Within rSCAN, Sn2GePb5 (Amm2) is found to have a calculated band gap of 0.00 eV.